| Formula | Space group | Case | Method | Remark | Result |
|---|---|---|---|---|---|
| Hf2Ru | I4/mmm, no. 139 | lattice fixed to that of Nb2Ru | PBEsol | - | reflectivity at 589 nm 45.88 %; refractive index at 589 nm 3.584; k at 589 nm 2.340; refractive index at 193 nm 1.530; k at 193 nm 2.194 |
| Ti2Co3Mg2 | R3m | - | EAM (force field) | doubtful: it relaxed to a cell whose proportions differ from the given one's by over 8% | single-crystal elastic constant C44 30.04 GPa; Poisson's ratio (Hill) 0.347; speed of sound (longitudinal, polycrystalline) 5.681 km/s; polycrystalline transverse sound velocity 2.747 km/s; θ_D^el 364.7 K |
| Au7Cu2 | C2/m, no. 12 | - | RPA@r2SCAN | - | enthalpy of formation -0.03 eV/atom |
| Nb3VPt8 | Immm, no. 71 | - | PBEsol | - | B_0 262 GPa |
| ZrRhGa | P-6m2, no. 187 | - | PBEsol | - | enthalpy of formation -0.76 eV/atom |
| HgIn4Sb4Te | R3m, no. 160 | - | r2SCAN | - | enthalpy of formation -0.24 eV/atom |
| RbTlRuF6 | F-43m, no. 216 | - | r2SCAN | - | volumetric mass density 5.388 g/cm3; average nearest-neighbor distance ⟨d_NN⟩ 2.174 angstrom; a-axis length 8.538 angstrom; mean bond length between the Rb site and its 12 nearest neighbours 3.026 angstrom |
| Be3Hg2S3Te2 | I-4m2, no. 119 | - | PET-MAD-S 1.6 (machine-learned potential) | - | frequency of the lowest Γ-point optical mode (negative values denote imaginary frequencies) 10.81 cm⁻¹ |